Ti2Nb2Co3Ru (Fmmm) was studied in WC (remark: doubtful: it includes the strain energy of another functional's geometry), where its mixing energy relative to TiNbRu₂ and TiNbCo₂ in the P4/mmm structure equals 5.193 meV per atom.